Computed values

compound; system; method; remark; result
otherwise Br-covered Si(001)-2×1; reaction GeH4(g) → GeH3* + H* (dissociative adsorption) at the two atoms of one dimer (bare Si and bare Si), 2.36 nm² cell; HSE06-D3(BJ)//r2SCAN+rVV10 with a ωB97M-V cluster correction; not checked against measurements; "pre-reaction adsorption energy, negative when bound -0.68 eV; E_rxn (product vs. separated reactants) -2.56 eV"
alpha-cristobalite SiO2 (101) surface, single silanol coverage 4.9 /nm²; "reaction O-Hf(C5H5)(NMe2)2* + MeOH → O-Hf(C5H5)(NMe2)(OMe)* + HNMe2 (co-reactant's ligand exchange; following O-H* + HfCp(NMe2)3 → O-Hf(C5H5)(NMe2)2* + HNMe2; the grafted Hf is bonded to one O of the surface), slab model with a 1.63 nm² lateral cell"; rev-vdW-DF2//r2SCAN+rVV10; not checked against measurements; "pre-reaction adsorption energy, negative when bound -0.79 eV; net reaction energy including product desorption, from separated reactants to separated products -0.50 eV; ΔE_rxn from the separated reactants to the separated products, at the most favourable site found -0.74 eV; energy change from separated reactants to products still adsorbed on the surface -0.63 eV; energy of desorption of the gaseous product 0.13 eV"